First-principles data

| compound | space group | case | theory | remark | result |
|---|---|---|---|---|---|
| Ga2SSeTe | Cc | - | DFT (PBEsol) | - | formation energy -0.49 eV/atom |
| Pb2SeTe | I41/amd | (100) surface, 12.6 Å film | HSE06 hybrid DFT | - | E_surf 0.09 J/m^2 |
| yttrium nickel phosphide YNiP | P6_3/mmc | neutral vacant P site (Va_P), 36-atom cell, from the pure elements | DFT (PBEsol) | - | E_f 4.45 eV |
| Al | I4/mmm | Au substituting for Al, 1 in 36 | DFT (PBEsol) | - | ΔE_sub -0.62 eV |
| Ga5P2As2Sb | C2 | Si atom occupying a Ga lattice site (Si_Ga) (next to 2 As and 2 P), 1 in 15 | PBEsol+D3 | doubtful: it includes the strain energy of another functional's geometry | ΔE_sub 1.38 eV |
| scandium gallium aluminum nitride Sc3GaAl2N6 | P3m1 | P atom occupying a N lattice site (P_N) (site 6 of 6), 1 in 18 | DFT-LDA | doubtful: it includes the strain energy of another functional's geometry | ΔE_sub 2.19 eV |
| Ge13Si | R3 | neutral Ge vacancy (site 2 of 5), 42-atom cell, Si-rich | GAM | doubtful: it includes the strain energy of another functional's geometry | E_f 1.96 eV |
| BaPtGaPbGe | Aem2 | - | HSE06 hybrid DFT | - | D(E) averaged from about 0.4 eV below to about 0.4 eV above EF 0.315 states/eV per atom |
| intermetallic HfTiMoNi | P4mm | - | PET-OMat-S (machine-learned potential) | - | formation energy -0.26 eV/atom |
| magnesium beryllium sulfide MgBe2S3 | Cc | (010) face, 16.4 Å film | GW (G₀W₀@PBEsol) | - | calculated Eg^dir 4.762 eV |
| InGaNAs | Cm | - | DFT (PBEsol) | without LO-TO splitting | ω_max(Γ) 506 cm-1 |
| LaRuSbO6 | P312 | (11-20) face, 5.3 Å film | HSE06 hybrid DFT | - | ionisation energy 6.70 eV |